DFT results

Compound & Case & Method & Remark & Result \\
\hline
ligand exchange [Si(C$_{2}$HO$_{4}$)(OH)$_{3}$(H$_{2}$O)] + C$_{2}$H$_{2}$O$_{4}$ → [Si(C$_{2}$O$_{4}$)$_{2}$(H$_{2}$O)$_{2}$] + 2 H$_{2}$O in water & ligand, in any protonation state: oxalate & ωB97M-V/C-PCM//B3LYP-D4 with no outer waters & not checked against measurements, and ωB97M-V/SMD's mean absolute error on binding constants is 8.1 log units & log K at 25 °C -1.0 \\
complexation of [PtCl3(OH)(H2O)2] by Cl⁻ in water that consumes H⁺ and yields [PtCl4(H2O)2] plus H2O & - & r2SCAN-D4/SMD//B3LYP-D4 with 12 explicit outer waters & not checked against measurements, and ωB97M-V/SMD's mean absolute error on binding constants is 1.8 log units & log K at 25 °C 1.6 \\
[MoO$_{4}$]²⁻ + C$_{2}$H$_{5}$NO$_{2}$ ⇌ [MoO$_{3}$(C$_{2}$H$_{3}$NO$_{2}$)]²⁻ + H$_{2}$O in water & ligand, in any protonation state: acetohydroxamate & ωB97M-V/SMD//B3LYP-D4 with 12 explicit outer waters & not checked against measurements, and ωB97M-V/SMD's mean absolute error on binding constants is 1.8 log units & log K at 25 °C -2.2; standard Gibbs free energy of reaction at 25 °C 12.3 kJ/mol \\
aqueous-phase complexation reaction TaO(OH)$_{3}$(H$_{2}$O)$_{2}$ + C$_{2}$F$_{3}$O$_{2}$⁻ + H⁺ ⇌ Ta(C$_{2}$F$_{3}$O$_{2}$)(OH)$_{4}$(H$_{2}$O) + H$_{2}$O & ligand, in any protonation state: trifluoroacetate & ωB97M-V/C-PCM//B3LYP-D4 with no outer waters and a literature proton hydration energy & not checked against measurements, and ωB97M-V/SMD's mean absolute error on binding constants is 8.1 log units & log K at 25 °C 7.7 \\
[TiO(C$_{2}$O$_{4}$)(OH)$_{2}$]²⁻ + C$_{2}$H$_{2}$O$_{4}$ ⇌ [Ti(C$_{2}$O$_{4}$)$_{2}$(OH)$_{2}$]²⁻ + H$_{2}$O in water & ligand, in any protonation state: oxalate & DLPNO-CCSD(T)/CBS//B3LYP-D4 plus ωB97M-V/SMD solvation with no outer waters & not checked against measurements, and ωB97M-V/SMD's mean absolute error on binding constants is 8.1 log units & log K at 25 °C 14.1 \\
[HfCl(OH)$_{5}$]²⁻ + H⁺ + Cl⁻ ⇌ [HfCl$_{2}$(OH)$_{4}$]²⁻ + H$_{2}$O in water & - & LC-ωPBE-D3(BJ)/SMD//B3LYP-D4 with no outer waters and a literature proton hydration energy & not checked against measurements, and ωB97M-V/SMD's mean absolute error on binding constants is 8.1 log units & log K at 25 °C 15.0 \\
binding of neutral C2H4O2 to [NbO(OH)3(H2O)2] in water yielding [NbO(C2H3O2)(OH)2(H2O)] and 2 H2O & ligand, in any protonation state: acetate & DLPNO-CCSD(T)/CBS//B3LYP-D4 plus ωB97M-V/SMD solvation with no outer waters & not checked against measurements, and ωB97M-V/SMD's mean absolute error on binding constants is 8.1 log units & log K at 25 °C 4.0 \\
complexation of [NbO(OH)3(H2O)2] by Cl⁻ in water that consumes H⁺ and yields [NbOCl(OH)2(H2O)2] plus H2O & - & ωB97M-V/SMD//B3LYP-D4 with 12 explicit outer waters plus a DLPNO-CCSD(T) correction found without them & not checked against measurements, and ωB97M-V/SMD's mean absolute error on binding constants is 1.8 log units & log K at 25 °C 1.3 \\